Simulation summary

r²SCANh run on Lu₁₁AgTa₄O₂₈ (lutetium silver tantalum oxide) (space group P1, No. 1), no spin finished: formation energy = -3.5 eV/atom